Simulation summary

amorphous In-Ga-Zn-O (In:Ga:Zn = 3:1:1), In atom (bonded to 5 O; 3.43 Å from the defect) at interstitial H (charge -1; as H on metal; nearest metals Zn at 1.6 Å, In at 1.9 Å, In at 3.0 Å, In at 3.4 Å and In at 3.5 Å) by HSE06 on r2SCAN geometries (remark: such values missed their lab check, which had only other elements; a learned potential made the glass; usually not the lowest form at this charge) => ¹¹⁵In C_Q -276 MHz
In-Ga-O in the amorphous phase (In:Ga at. ratio 1:2), In atom (bonded to 6 O; 3.86 Å from the defect) at an O vacancy (charge +2; the missing O was bonded to 1 In and 2 Ga; nearest metals In at 2.1 Å, Ga at 2.2 Å, Ga at 2.4 Å, Ga at 3.0 Å and Ga at 3.7 Å) by HSE06 on r2SCAN geometries (remark: such values missed their lab check, which had only other elements; a learned potential made the glass; includes a lasting rearrangement of the glass) => ¹¹⁵In C_Q -161 MHz
In-Zn-O in the amorphous phase (In:Zn at. ratio 1:1), In atom (bonded to 5 O at 2.08 to 2.27 Å), sample 6, generated by quenching, no defect introduced by r2SCAN (remark: such values missed their lab check, which had only other elements; a learned potential made the glass) => ¹¹⁵In C_Q -160 MHz, asymmetry parameter η of the electric field gradient tensor 0.81
In-Ga-O in the amorphous phase (In:Ga at. ratio 3:1), In atom (bonded to 6 O; 2.66 Å from the defect) at interstitial H (charge -1; as a hydroxyl; nearest metals In at 2.6 Å, In at 2.6 Å, In at 2.7 Å, In at 2.7 Å and In at 3.1 Å) by LAK on r2SCAN geometries (remark: such values missed their lab check, which had only other elements; a learned potential made the glass; metals trap two of the electrons, and in HSE06 such forms are almost never as stable as charge +1; includes a lasting rearrangement of the glass) => ¹¹⁵In C_Q 153 MHz
In-Zn-O in the amorphous phase (In:Zn at. ratio 2:1), In atom (bonded to 6 O at 2.12 to 2.30 Å) (the lower in coupling of 2 such), sample 8, generated by quenching, no defect introduced by HSE06 on r2SCAN geometries (remark: such values missed their lab check, which had only other elements; a learned potential made the glass) => ¹¹⁵In C_Q 51 MHz
amorphous In-Ga-Zn-O (In:Ga:Zn = 3:2:1), In atom (bonded to 5 O; 3.07 Å from the defect) at interstitial H (charge -1; as a hydroxyl; nearest metals In at 2.4 Å, Zn at 2.4 Å, In at 2.5 Å, Ga at 2.6 Å and In at 3.1 Å) by LAK on r2SCAN geometries (remark: such values missed their lab check, which had only other elements; a learned potential made the glass; metals trap two of the electrons, and in HSE06 such forms are almost never as stable as charge +1) => ¹¹⁵In C_Q -115 MHz
amorphous In-Ga oxide (In:Ga = 2:1), In atom (bonded to 6 O at 2.01 to 2.32 Å), defect-free, quenched sample 6 by HSE06 on r2SCAN geometries (remark: such values missed their lab check, which had only other elements; a learned potential made the glass) => ¹¹⁵In C_Q -388 MHz
amorphous In-Ga-Zn-O (In:Ga:Zn = 5:1:6), In atom (with a share of the trapped electrons; neighbours O at 2.20, 2.20, 2.21 and 2.60 Å; nearest metal In at 3.06 Å; 1.67 Å from the defect) at an O vacancy (charge 0; the missing O was bonded to 2 In and 2 Zn; nearest metals In at 1.7 Å, Zn at 1.7 Å, In at 2.4 Å, Zn at 2.7 Å and Zn at 3.1 Å) by HSE06 on r2SCAN geometries (remark: such values missed their lab check, which had only other elements; a learned potential made the glass) => ¹¹⁵In C_Q -284 MHz, asymmetry parameter η of the electric field gradient tensor 0.62
amorphous In$_{2}$O$_{3}$, In atom (bonded to 6 O at 2.05 to 2.39 Å), sample 6, generated by quenching, no defect introduced by HSE06 on r2SCAN geometries (remark: such values missed their lab check, which had only other elements; a learned potential made the glass) => ¹¹⁵In C_Q -281 MHz
amorphous In-Ga-Zn oxide (In:Ga:Zn = 5:1:3), In atom (bonded to 5 O; 2.94 Å from the defect) at interstitial H (charge +1; as a hydroxyl; nearest metals In at 2.5 Å, Ga at 2.5 Å, Zn at 2.9 Å, In at 2.9 Å and In at 3.1 Å) by r2SCAN (remark: such values missed their lab check, which had only other elements; a learned potential made the glass; includes a lasting rearrangement of the glass) => ¹¹⁵In C_Q -296 MHz, asymmetry parameter η of the electric field gradient tensor 0.34
In-Zn-O in the amorphous phase (In:Zn at. ratio 1:2), In atom (bonded to 4 O; to 6 O without the defect; 2.81 Å from the defect) at interstitial H (charge -1; as H on metal; nearest metals Zn at 1.7 Å, In at 2.0 Å, Zn at 2.7 Å, In at 2.8 Å and Zn at 2.9 Å) by r2SCAN (remark: such values missed their lab check, which had only other elements; a learned potential made the glass; usually not the lowest form at this charge; includes a lasting rearrangement of the glass) => ¹¹⁵In C_Q -420 MHz, asymmetry parameter η of the electric field gradient tensor 0.45
In-Ga-O in the amorphous phase (In:Ga at. ratio 1:1), In atom (bonded to 5 O; 3.60 Å from the defect) at an O vacancy holding one H (charge -1; as H on metal; the missing O was bonded to 1 In and 3 Ga; nearest metals In at 1.5 Å, Ga at 1.7 Å, Ga at 2.1 Å, Ga at 2.7 Å and Ga at 3.0 Å) by r2SCAN (remark: such values missed their lab check, which had only other elements; a learned potential made the glass; metals trap two of the electrons, and in HSE06 such forms are almost never as stable as charge +1; includes a lasting rearrangement of the glass) => ¹¹⁵In C_Q 350 MHz, asymmetry parameter η of the electric field gradient tensor 0.30
In-Zn-O in the amorphous phase (In:Zn at. ratio 1:3), In atom (with a share of the trapped electrons; neighbours O at 2.16, 2.23, 2.25, 2.37 and 2.56 Å; nearest metal Zn at 2.91 Å; 3.02 Å from the defect) at interstitial H (charge -1; as a hydroxyl; nearest metals In at 2.4 Å, In at 2.5 Å, Zn at 2.6 Å, Zn at 2.8 Å and In at 3.0 Å) by HSE06 on r2SCAN geometries (remark: such values missed their lab check, which had only other elements; a learned potential made the glass; it may ionize in a larger cell; metals trap two of the electrons, and in HSE06 such forms are almost never as stable as charge +1) => ¹¹⁵In C_Q 133 MHz, asymmetry parameter η of the electric field gradient tensor 0.19
amorphous In-Ga-Zn-O (In:Ga:Zn = 2:3:1), In atom (bonded to 5 O; 2.65 Å from the defect) at interstitial H (charge -1; as a hydroxyl; nearest metals Ga at 2.5 Å, In at 2.7 Å, In at 2.8 Å, In at 3.0 Å and Ga at 3.0 Å) by HSE06 on r2SCAN geometries (remark: such values missed their lab check, which had only other elements; a learned potential made the glass; it may ionize in a larger cell; metals trap two of the electrons, and in HSE06 such forms are almost never as stable as charge +1; the sign means little, as η is near 1) => ¹¹⁵In C_Q 207 MHz
amorphous In-Ga-Zn-O (In:Ga:Zn = 10:1:1), In atom (bonded to 5 O; 3.57 Å from the defect) at interstitial H (charge -1; as a hydroxyl; nearest metals In at 2.6 Å, In at 2.6 Å, In at 2.7 Å, In at 2.8 Å and In at 3.1 Å) by r2SCAN (remark: such values missed their lab check, which had only other elements; a learned potential made the glass; it may ionize in a larger cell; metals trap two of the electrons, and in HSE06 such forms are almost never as stable as charge +1) => ¹¹⁵In C_Q 202 MHz, asymmetry parameter η of the electric field gradient tensor 0.84
amorphous InGaZnO$_{4}$ quenched at 270 K/ps, In atom (with a share of the trapped electrons; neighbours O at 2.08, 2.10 and 2.23 Å; nearest metal Zn at 2.66 Å; 1.57 Å from the defect) at an O vacancy with one H 3.5 Å away (charge -1; as H on metal; the missing O was bonded to 1 In and 3 Zn; the metals nearest to the vacant site are In at 1.6 Å, In at 1.8 Å, Zn at 2.0 Å, Zn at 3.6 Å and In at 3.9 Å) by r2SCAN (remark: such values missed their lab check, which had only other elements; a learned potential made the glass; metals trap two of the electrons, and in HSE06 such forms are almost never as stable as charge +1; includes a lasting rearrangement of the glass) => ¹¹⁵In C_Q 333 MHz, asymmetry parameter η of the electric field gradient tensor 0.83